Calculated properties

Task: estimate the r²SCAN on PBEsol geometries result for randomly distributed substitutional As on Rh sites in cubic Rh (space group Fm-3m) (12.0 for every 100 atomic sites of the perfect crystal).
Answer: approximate Rh share of the projected DOS at the Fermi level 98 % and approximate As share of the projected DOS at the Fermi level 2 %

Task: estimate the r²SCAN + Landauer transport result for Ag solute at the Σ7(0001) twist GB in hcp Ru (substitutional at Ru site, 2.26 solute atoms/nm²) (remark: this method missed its lab check on pure metals' clean boundaries; the solute changed the boundary's structure; may not be converged).
Answer: increase in resistance-area product over the clean boundary 0.050 fΩ m², areal resistance 0.677 fΩ m², mean electron reflectivity 53.3 % and Landauer G/A 0.7872 ×10¹⁵ S/m²

Task: estimate the PBE0-D3(BJ)//ωB97X-D3(BJ) result for the gas-phase dissociative ionization e⁻ + Pt(CO)3(py) → Pt(CO)2(py)⁺ + CO + 2 e⁻ (py: pyridine) (remark: not checked against measurements).
Answer: thermodynamic energy threshold E<sub>thr</sub> at 0 K 7.81 eV

Q: What does ωB97X-D3(BJ) give for gas-phase protolytic ligand exchange between Co(CH2CHCH2)(CO)3 and (CH3)2NNH2 forming Co(CH3N(CH3)NH)(CO)3 and CH3CHCH2?
A: The entropy of reaction at 298 K and 1 bar is 7.9 J/(mol K) and the zero-point energy difference (products minus reactants) is -3.4 kJ/mol.

Task: estimate the binary-encounter-Bethe (BEB) theory on G0W0 levels//ωB97X-D3(BJ) result for gaseous ZnCl2(NMe3) (name: dichloro(trimethylamine)zinc) (remark: not checked against measurements).
Answer: k<sub>iz</sub> (Maxwellian, T<sub>e</sub> = 2 eV) 4e-16 m³/s, k<sub>iz</sub> (Maxwellian, T<sub>e</sub> = 3 eV) 3.6e-15 m³/s, k<sub>iz</sub> (Maxwellian, T<sub>e</sub> = 5 eV) 2.5e-14 m³/s and k<sub>iz</sub> (Maxwellian, T<sub>e</sub> = 10 eV) 1.3e-13 m³/s

Q: What does PBEsol on HSE06 geometries give for interstitial copper complexed with zirconium incorporated on the silicon sublattice in quartz (SiO<sub>2</sub>) (space group P3<sub>2</sub>21) (charge state +2, total spin 1/2, approximate point group C1)?
A: The total spin population on the Cu atoms is 0.61 electrons, the total spin population on the O atoms is 0.39 electrons, the total spin population on the Si atoms is 0.01 electrons and the total spin population on the Zr atoms is 0.00 electrons.

Q: What does HSE06 give for a nitrogen-on-oxygen antisite defect complexed with carbon incorporated on the nitrogen sublattice in sinoite (Si<sub>2</sub>N<sub>2</sub>O) (charge -1, spin 1/2, about C1 symmetry, nucleus: Si with 1 O at 1.63 Å, 2 N at 1.72 to 1.74 Å and 1 C at 1.79 Å, 1.79 Å from the atom with the most spin) (remark: the isotropic part lacks core polarization)?
A: The ²⁹Si HFC A<sub>xx</sub> (principal value of smallest magnitude) is 34.4 MHz, the ²⁹Si hyperfine parameter A<sub>2</sub> (principal values ordered by magnitude) is 38.8 MHz and the ²⁹Si principal hyperfine coupling constant of largest magnitude is 39.9 MHz.

Task: estimate the r²SCAN result for an O atom (bonded to 3 In and 1 Zn; 2.53 Å from the defect) at interstitial H (charge -1; as H on metal; nearest metals In at 1.9 Å, In at 2.0 Å, Zn at 2.5 Å, In at 3.0 Å and In at 3.6 Å) in amorphous indium gallium zinc oxide with an atomic ratio of In:Ga:Zn = 10:1:1 (remark: such values missed their lab check; a learned potential made the glass; usually not the lowest form at this charge; the sign means little, as η is near 1).
Answer: ¹⁷O quadrupole coupling C_Q (eQV_zz/h) 2.43 MHz and η<sub>Q</sub> 0.96

Q: What does r²SCAN+rVV10 give for the reaction ZnEt* → Zn* + Et* (further dissociation; following ZnEt2 → ZnEt* + Et*; the grafted Zn is bonded to three Co of the surface) on Co(0001) surface, no adsorbates or surface termination groups (A = 0.84 nm² per surface cell)?
A: The q<sub>Bader</sub> of the reacting Co atom at the TS is 0.18 e, the q<sub>Bader</sub> of the reacting Zn atom at the TS is 0.26 e and the q<sub>Bader</sub> of the reacting C atom at the TS is -0.28 e.

Q: What does r²SCAN+rVV10 give for a free-standing (110) film of 4 cation layers cut from α-PbO2-type (Pbcn) SnO2 (indexed on a 4.7 × 5.7 × 5.2 Å cell, with 2 HF taken up on each face per 39 Å² cell) (remark: not checked against measurements; sensitive to the arrangement of H; the k-mesh can miss a band edge)?
A: The bulk-referenced electron affinity (average of the two surfaces) is 6.83 eV.

Task: estimate the HSE06 result for an O vacancy near the interface of SiO<sub>2</sub> on the polar faces of Al<sub>0.25</sub>Ga<sub>0.75</sub>N (4.4 Å into the amorphous SiO2 from interface 1, the metal face, (0001), of Al0.25Ga0.75N against SiO2, at a site bonded to 2 Si, Fermi level at the VBM of Al0.25Ga0.75N, against O2 molecules) (remark: one site in one model; not checked against measurements).
Answer: defect formation energy E<sub>f</sub> for q = 0 5.35 eV

Q: What does a collision-limit estimate on PBE0-D3(BJ) with Lindemann falloff give for the gas-phase reaction CH2CCHNCH2 → CH2NCHCCH + H (remark: not checked against measurements)?
A: The log k upper limit (base 10, k in s⁻¹) at 300 °C and 100 Pa N<sub>2</sub> is -14.2.

Task: estimate the r²SCAN+rVV10//rev-vdW-DF2 result for the elementary step IrO(hfac)* → hfac* + IrO* over Ir(100) (hfac: hexafluoroacetylacetonate) (remark: this method puts whole depositions too far uphill).
Answer: reaction energy with each species adsorbed separately -1.10 eV

Q: What does PBEsol on HSE06 geometries give for Hf on Al's site next to interstitial H in wurtzite AlN (space group P63mc) (charge +1, spin 1/2, about Cs symmetry, nucleus: Al with 4 N at 1.88 to 1.90 Å, 3.91 Å from the atom with the most spin, mean of 2 alike) (remark: this charge is never the stable one)?
A: The site spin magnetisation (Voronoi-cell integration) is 0.014 electrons.

Task: estimate the r²SCAN on r²SCAN+rVV10 geometries result for the reaction Si-O + HCl → Si-Cl + H-O of one molecule with one Si-O bond in amorphous SiO_x (x = 1.75) in a supercell of composition Si<sub>40</sub>O<sub>70</sub> (a single typical 1.62 Å bond between the attacked Si (bound to 4 O) and the leaving O (bound to 2 Si, bond angle 127°)) (remark: barely checked against measurements; the glass is a bond-switching model; probably about 0.2 eV too low, to judge by coupled cluster on molecules).
Answer: ΔE‡ (relative to the separated gas molecule and glass) 1.89 eV and activation energy relative to the molecule's lowest-energy state next to the bond 1.86 eV

Task: estimate the transition-state theory on RPBE//r²SCAN+rVV10 result for the reaction O-SiH2(NEt2)* + H2O → O-SiH2(OH)* + HNEt2 (co-reactant's ligand exchange; following O-H* + SiH2(NEt2)2 → O-SiH2(NEt2)* + HNEt2; the grafted Si is bonded to one O of the surface) on hydroxylated α-Al2O3(0001), with 15.3 bridging OH per nm² (1.37 nm² cell) (remark: r2SCAN+rVV10 missed its lab check on barriers; a higher saddle may lie on the way).
Answer: log10 of the barrier-crossing rate in s⁻¹ per vacant site from the gas phase at 100 °C and 1 Torr -18.8, log10 of the barrier-crossing rate in s⁻¹ per vacant site from the gas phase at 200 °C and 1 Torr -14.4, log10 of the barrier-crossing rate in s⁻¹ per vacant site from the gas phase at 300 °C and 1 Torr -11.5, log10 of the barrier-crossing rate in s⁻¹ per vacant site from the gas phase at 400 °C and 1 Torr -9.5 and log10(k/s⁻¹) from the adsorbed state at 100 °C -10.5

Task: estimate the r²SCAN with semicore states result for an O atom (bonded to 3 Ga at 1.81 to 2.04 Å) in Ga-Zn-O in the amorphous phase (Ga:Zn at. ratio 5:1) (melt-quench model no. 8, without defects) (remark: such values missed their lab check; a learned potential made the glass).
Answer: ¹⁷O quadrupole coupling C_Q (eQV_zz/h) 5.49 MHz

Q: What does r²SCAN on HSE06 geometries give for phosphorus incorporated on the silicon sublattice complexed with nitrogen incorporated on the oxygen sublattice in tetragonal HfSiO<sub>4</sub> (space group I4<sub>1</sub>/amd) (charge -1, spin 1/2, about C1 symmetry, nucleus: O with 1 P at 1.55 Å and 2 Hf at 2.24 Å, 2.24 Å from the atom with the most spin) (remark: this charge is never the stable one)?
A: The electric quadrupole interaction constant eQV_zz/h of O-17 is -5.08 MHz and the site spin magnetisation (Voronoi-cell integration) is 0.035 electrons.

Task: estimate the r²SCAN result for an O atom (neighbours Ga at 1.85 Å (which has 4 O), Ga at 1.88 Å (4 O), Zn at 1.97 Å (4 O); 2.4 Å from the defect) at interstitial H (charge -1; as H on metal; nearest metals Zn at 1.6 Å, Zn at 2.0 Å, Zn at 2.4 Å, Ga at 2.5 Å and Ga at 2.9 Å) in amorphous Ga-Zn oxide (Ga:Zn = 1:2) (remark: not checked against measurements; a learned potential made the glass; usually not the lowest form at this charge; includes a lasting rearrangement of the glass; without the cell's charged background, about 0.2 eV higher per unit of positive charge; with the core hole its sign may differ).
Answer: O 1s binding energy shift in the initial-state approximation, relative to the O mean in the pristine film -0.10 eV and initial-state chemical shift of the O 1s XPS binding energy from the same atom's defect-free value -0.94 eV

Task: estimate the HISS result for In interstitial near the amorphous HfO<sub>2</sub>/amorphous In<sub>3</sub>GaZn<sub>2</sub>O<sub>8</sub> interface (6.2 Å into the amorphous In3GaZn2O8 from interface 2, bonded to 6 O at charge +3) (remark: one site in one model; shallow levels aren't counted; includes a wider rearrangement of the stack; the defect moves or rebonds away from this site).
Answer: most stable charge state over the full E<sub>F</sub> range of the a-In<sub>3</sub>GaZn<sub>2</sub>O<sub>8</sub> bandgap 3 e

Q: What does r²SCAN give for a Ga atom (neighbours O at 1.81, 1.83, 1.88 and 2.07 Å; nearest metal Ga at 2.84 Å; 2.88 Å from the defect) at an O vacancy (charge +2; the missing O was bonded to 1 In and 2 Ga; nearest metals In at 2.3 Å, Ga at 2.5 Å, Ga at 2.9 Å, Ga at 3.1 Å and Ga at 3.3 Å) in In-Ga-O in the amorphous phase (In:Ga at. ratio 1:5) (remark: such values missed their lab check; a learned potential made the glass; includes a lasting rearrangement of the glass)?
A: The ⁷¹Ga NMR quadrupolar coupling parameter C_Q is 35.1 MHz and the η<sub>Q</sub> is 0.65.

Task: estimate the transition-state theory with Eckart tunneling on PW6B95-D3(BJ)//ωB97X-D3(BJ) result for the metathesis reaction ZrF<sub>4</sub> + BCl<sub>3</sub> → ZrClF<sub>3</sub> + BCl<sub>2</sub>F in the gas phase (remark: not checked against measurements; overstated, as the saddle lies below the reactants).
Answer: decadic logarithm of the reaction rate constant in cm³ per molecule per second at 100 °C in the high-pressure limit -13.1, decadic logarithm of the reaction rate constant in cm³ per molecule per second at 200 °C in the high-pressure limit -13.2, decadic logarithm of the reaction rate constant in cm³ per molecule per second at 300 °C in the high-pressure limit -13.2 and decadic logarithm of the reaction rate constant in cm³ per molecule per second at 400 °C in the high-pressure limit -13.3

Q: What does r²SCAN give for vanadium incorporated on the magnesium sublattice in cubic MgO (space group Fm-3m) (N↑ − N↓ equivalent to 1 μB at q = +2 and 2 μB at q = +1) (remark: the carrier changes its orbital on the way; such barriers missed their lab check, and real ones can be far lower)?
A: The Marcus activation energy for electron capture by the defect in charge state +2 is 2.17 eV and the hole capture barrier from Marcus theory (initial charge state +1) is 0.01 eV.

Task: estimate the LDA result for GaN:Ca,Ge (25 and 25 cat%, respectively), layered hexagonal structure with the layers fixed flat (fully relaxed Ga<sub>24</sub>Ca<sub>12</sub>Ge<sub>12</sub>N<sub>48</sub> supercell, one special quasi-random structure) (remark: not checked against measurements).
Answer: a-axis lattice parameter 3.462 angstrom and c-axis lattice constant 4.582 angstrom